Simulation summary

1. Ba12Ni2Bi5Te in Pm, (10-1) surface: RPBE (remark: on the BaNi side of (10−1), next to Ba and Ni) DFT-RPBE N2 dissociation barrier starting from the gas-phase molecule 0.36 eV, activation barrier Ea for N2(ads) dissociation calculated with the RPBE functional 1.07 eV, N2 dissociation TS energy (RPBE) 0.36 eV, RPBE energy of N2 fragments coadsorbed on neighboring sites -1.36 eV
2. Sc4In2N3 in No. 166: r2SCAN magnetic moment per atom 0.00 Bohr magnetons per atom